DFT results

LDA on r2SCAN+rVV10 geometries predicts that a shorted capacitor of tetragonal (P4mm) PbTiO3 (001) between Au(001) electrodes (17 cation planes thick, ending in PbO, fcc Au strained to fit the film, abrupt single-domain model) (remark: the same calculation in HSE06 missed its lab check; the electrode is strained by up to 5.7%; a band edge may be pinned at the Fermi level) has an electron Schottky barrier height with polarization pointing away from the interface of 1.26 eV, an n-type SBH (polarization into the interface) of 0.25 eV, a p-type Schottky barrier with polarisation pointing away from the interface of 0.31 eV and a hole injection barrier at the electrode to which the polarization points of 1.33 eV. DFT-r2SCAN predicts that a Sb-on-vanadium substitution (Sb_V) in hexagonal Al1 C1 V2 in P6₃/mmc has a Sb magnetic moment of 0 μB, a relaxation volume ΔV_rel of 9.7 Å3, a minimum Sb-C distance of 2.44 Å, a minimum Sb-Al distance of 2.65 Å and a minimum Sb-V distance of 2.91 Å. PBE0-D3(BJ)/SMD//B3LYP-D4 with 12 explicit outer waters gives [Zr(OH)₄(H₂O)₂](aq) + C₇H₆O₃(aq) = [Zr(C₇H₅O₃)(OH)₃(H₂O)₂](aq) + H₂O (ligand, in any protonation state: salicylate) (remark: not checked against measurements, and ωB97M-V/SMD's mean absolute error on binding constants is 2.5 log units) a log10 equilibrium constant (25 °C) of 5.8. PBEsol + Kubo-Greenwood predicts that site-exchange disorder in tetragonal Mo1 Si2 in I4/mmm (long-range order parameter 0.50, where 1 is ordered and 0 random, begun with parallel moments, atoms at rest, averaged over directions) (remark: not checked against measurements; the true value may be far higher, owing to localization; the host has few or slow carriers, so it may be off severalfold; run without spin, though such a defect may be magnetic; the lattice partly rebuilt itself on relaxing; a cell changed shape, which a film might not allow; relaxed without spin) has a residual resistivity ρ_↑ of the spin channel parallel to the initial magnetic moments of 570 μΩ-cm and a residual resistivity ρ_↓ of the spin channel antiparallel to the initial magnetic moments of 570 μΩ-cm. r2SCAN+rVV10 predicts that the reaction Cd(NMe2)2* → Cd vacancy + Cd(NMe2)2(g) at a top Cd atom (originally bonded to 7 F) on (111) CdF₂ surface (1.50 nm² cell) (remark: not checked against measurements; a state may be metastable) has an energy to desorb the etch product of 3.98 eV. r2SCAN+rVV10 predicts that the reaction Si-O + HCl → Si-Cl + H-O of one molecule with one Si-O bond in amorphous phase of Al₂SiO₅ (at one 1.57 Å bond picked for a low transition state, with the attacked Si bonded to 4 O, and the leaving O to 1 Si and 1 Al at an angle of 134° to the bond) (remark: this method missed its lab check on reaction energies; a learned potential made the glass; other bonds change too; the search is unsure in glasses with a metal; the attacked bond doesn't fully break; includes a lasting rearrangement of the glass) has a reaction free energy (25 °C, 1 bar of each gas) of 0.79 eV, a reaction free energy (400 °C, 1 bar of each gas) of 1.38 eV and a reaction free energy (900 °C, 1 bar of each gas) of 2.15 eV. B2GP-PLYP-D3(BJ)//ωB97X-D3(BJ) predicts that gaseous Hf(NMe2)3(SMe) (name: tris(dimethylamido)(methanethiolato)hafnium) (remark: not checked against measurements; the ion is at best metastable) has an EA_ad of -0.43 eV and a VDE (anion) of 0.29 eV. r2SCAN+rVV10 predicts that the reaction In-O + NH3 → In-NH2 + H-O of one molecule with one In-O bond in amorphous phase of InGaZnO₄ (at one 2.13 Å bond picked as typical, with the attacked In bonded to 5 O, and the leaving O to 1 Ga, 2 Zn and 1 In at angles of 110°, 114° and 116° to the bond, at the transition state) (remark: a learned potential made the glass; other bonds change too) has a Bader effective charge of the In being attacked of 1.89 e, a net atomic charge of the leaving O from Bader analysis of -1.30 e, a q_Bader(N of the molecule) of -1.45 e and a QTAIM charge of the transferred H atom of 0.60 e. r2SCAN+rVV10 predicts that an unsupported ultrathin film of rutile-phase GeO₂ (P42/mnm) consisting of 6 cation planes parallel to (101) (2×1 cell, with 1 × (O replaced by 2 Cl) on each face per 46 Å² cell) (remark: not checked against measurements; the k-mesh can miss a band edge) has an ionisation energy I measured to the upper of the slab's two vacuum levels of 8.01 eV, an E_vac − E_VBM at the surface with the lower E_vac of 7.97 eV, a χ (face with higher E_vac) of 5.88 eV, an electron affinity of the surface with the lower vacuum level of 5.84 eV and a theoretical electronic band gap (counting any surface states) of 2.13 eV. rev-vdW-DF2 gives an atomic N overlayer on RuAl(110) with mixed Al/Ru termination (5.3 N atoms/nm²) (remark: this method missed its lab check on pure metals) a mean adsorption energy per N atom, N taken from gaseous NH₃ minus 3/2 H₂, negative if exothermic of 0.11 eV. rev-vdW-DF2 + harmonic transition-state theory gives sulfur ingress at the Al/Co-terminated (110) face of CoAl (1.5 S atoms/nm², from its most stable site on the surface to that 2.15 to 4.3 Å deep) (remark: not checked against measurements; the saddle leads to a state with a displaced host atom) a log₁₀[k(200 °C)/s⁻¹] of -70.6, a log₁₀[k(300 °C)/s⁻¹] of -56.2 and a log₁₀[k(400 °C)/s⁻¹] of -46.0. rev-vdW-DF2 gives a bilayer of boron phosphide on MoSSe (S-Mo-Se from the bottom) sliding from AbA Bc to AbA Ca stacking (sites lettered from the bottom, anions in capitals, strained to a common lattice) (remark: not checked against measurements) a lattice constant a of 3.218 Å. DFT-r2SCAN gives an O atom (bonded to 3 In and 1 Ga; 2.75 Å from the defect) at interstitial H (charge -1; as a hydroxyl; nearest metals Ga at 2.5 Å, In at 2.7 Å, In at 2.9 Å, In at 2.9 Å and In at 2.9 Å) in amorphous InGaZnO_x (In/Ga/Zn molar ratio 10/1/1) (remark: such values missed their lab check; a learned potential made the glass; metals trap two of the electrons, and in HSE06 such forms are almost never as stable as charge +1; the sign means little, as η is near 1) a ¹⁷O quadrupolar coupling constant C_Q of -2.43 MHz and an electric-field-gradient (EFG) asymmetry η of 0.96. DFT-HSE06 gives interstitial O near the monoclinic ZrO₂(001)/amorphous SiO₂ interface (3.6 Å into the monoclinic ZrO2 from interface 1, bonded to 1 O + 3 Zr at charge +2, bonded to 3 Zr at charge -2) (remark: one site in one model; a metastable level; includes a wider rearrangement of the stack; the defect moves or rebonds away from this site; its depth differs with its charge; this method missed its lab check; includes rebonding) an ε_opt(-1→-2) above the m-ZrO₂ VBM of 3.96 eV, a reorganization energy in the final charge state, q = -1 → -2 of 3.18 eV and a ΔQ (-1/-2) of 21.9 amu^½ Å. DFT-HSE06 gives O on N's site in Si2N2O in Cmc21 (net spin 0 μB at charge +1 and 1 μB at charge 0) (remark: one charge is never the lowest (negative U); one vibration describes it poorly; such barriers missed their lab check, and real ones can be far lower) a ΔEb for hole capture, q = 0 (classical, from potential energy curves along the configuration coordinate) of 0.87 eV. DFT-r2SCAN gives polar orthorhombic (Pca21) Hf0.75Zr0.25O2 with Mg on 3.12% of the cation sites and compensating vacancies on 1.56% of the O sites (stress-free, one quasi-random Hf23Zr8MgO63 cell, single domain, axis 1 the long one and 3 along the polarization as counted from fluorite) (remark: not checked against measurements) a stiffness tensor element c44 of 88 GPa, a stiffness tensor element c55 of 82 GPa and a stiffness tensor element c66 of 122 GPa. r2SCAN on r2SCAN+rVV10 geometries gives a surface O atom (bonded to H and 2 Al, and to W of the adsorbate; donating 2 H bonds to O; 0.1 Å below the adsorbate-free surface's top heavy atom; one of 2 alike) beside the adsorbed product of the step O-WCl4* + H2O → O-WCl3(OH)* + HCl (earlier: WCl5 binds at O-H and loses Cl as HCl) on hydroxylated α-Al₂O₃ (0001) facet with bridge-bonded OH at a surface concentration of 15.3/nm² (coverage 0.73 per nm²) (remark: the product may have lower forms) a ground-state Bader charge of O of -1.46 e, a Bader atomic charge q(O) in the core-hole final state, hole charge counted of -0.97 e and a difference between the highest and lowest initial-state O 1s shifts of like atoms of 0.14 eV. DFT-r2SCAN gives a Ga atom (bonded to 4 O; 2.71 Å from the defect) at an O vacancy holding one H (charge -1; as H on metal; the missing O was bonded to 2 Ga and 1 Zn; nearest metals Ga at 1.2 Å, Ga at 1.8 Å, Zn at 2.1 Å, Ga at 3.4 Å and Ga at 3.7 Å) in amorphous ternary oxide containing gallium and zinc in a mole ratio of 1 to 1 (remark: such values missed their lab check; a learned potential made the glass; metals trap two of the electrons; the sign means little, as η is near 1) a ⁷¹Ga quadrupole coupling C_Q (eQV_zz/h) of -23.7 MHz and an electric-field-gradient (EFG) asymmetry η of 0.96. one-shot HSE06 on r2SCAN+rVV10 orbitals and geometries predicts that an unsupported ultrathin film of rutile-phase SnO₂ (P42/mnm) consisting of 6 cation planes parallel to (100) (2×1 cell, with 2 × (O replaced by 2 F) on each face per 30 Å² cell) (remark: this method missed its lab check; the k-mesh can miss a band edge) has an IE from the bulk valence band edge (two-face mean) of 10.68 eV. r2SCAN + T-matrix and Boltzmann transport gives a Cr-on-Hf substitution (Cr_Hf) in baddeleyite-type HfO₂ (charge -1, 3 unpaired electrons, no free-carrier scattering, 1e20 defects/cm³, averaged over directions) (remark: this method missed its lab check on dopants that give free carriers; the defect's scattering is probably a little low; leaves out scattering by the defect's spin or reorientation; the host's anharmonic force constants fit less well than usual) a relative decrease in lattice thermal conductivity κL at 300 K of 9.2 % and an increase in inverse thermal conductivity at 300 K of 7.8 m K/kW. HSE06 on r2SCAN geometries predicts that an In atom (bonded to 5 O; 2.93 Å from the defect) at an O vacancy with one H 4.3 Å away (charge +1; as H on metal; the missing O was bonded to 1 In and 2 Ga; the metals nearest to the vacant site are Ga at 1.9 Å, In at 2.0 Å, Ga at 2.3 Å, In at 2.9 Å and Ga at 3.5 Å) in amorphous ternary oxide containing indium and gallium in a mole ratio of 1 to 2 (remark: such values missed their lab check, which had only other elements; a learned potential made the glass) has a ¹¹⁵In nuclear quadrupole coupling constant (C_Q) of 281 MHz. TASK gives oxygen vacancy near the SiO₂/Si(111) interface (5.3 Å into the amorphous SiO2 from interface 1, at a site bonded to 2 Si) (remark: one site in one model; shallow levels aren't counted) a single stable charge state over the full range of EF in the Si gap of 0.00 e. ωB97M-V/SMD//B3LYP-D4 predicts that the aqueous cleavage of the Al-As bond of Al(OH)2(H2O)-AsH2 (a cluster model of AlAs) by OH⁻ (3 further explicit waters, etchant at 1 mol/L, hydrolysis) (remark: this method missed its lab check; includes the metal's uptake of water; the metal may hold too few waters) has a Gibbs free energy of association of the separated reactants into the reactant complex at 25 °C of -63.6 kJ/mol, a ΔG(TS1) relative to the separated reactants, Al-As bond breaking, 25 °C of -42.1 kJ/mol, a ΔG_INT relative to infinitely separated reactants (bond cleaved, no new group besides water bound to the metal), 25 °C of -57.7 kJ/mol and a relative Gibbs energy of the post-reaction complex (25 °C, separated reactants as zero) of -133.1 kJ/mol. r2SCAN+rVV10 gives Cl/In₀.₅Ga₀.₅As(110) with 16.5 Cl atoms nm⁻² adsorbed on the originally clean surface (1.46 nm² cell) (remark: a rebuilt layer, which a real surface needn't reach; from a provisional projection; the alloy is an ordered stand-in) a ⟨ICOHP⟩ of Cl–Ga bonds, added Cl bound to 1 Ga of -6.73 eV and a mean Cl-Ga bond order (ICOBI) for added Cl bonded to 1 Ga of 0.89.